Simulation summary

r2SCAN+rVV10 run on brucite magnesium hydroxide finished: calculated band gap = 5.25 eV
r2SCAN+rVV10 run on Ba8Bi4H2O (#139) finished: calculated band gap = 0.83 eV